First-principles data

| Crystal | System | Theory | Remark | Site-to-site variation (standard deviation) of ΔH$_{f}$ for the defect with charge -1 [eV] |
|---|---|---|---|---|
| substitutional chlorine impurity (Cl_O) in amorphous InGaZnO$_{4}$ prepared by melt quenching at 3 K/ps | Fermi level at the conduction band minimum, against ½Cl2 and ½O2 | r²SCAN | a learned potential made the glass; not checked against measurements; some of its traps are shallow in r2SCAN, and may ionise in a larger cell | 0.64 |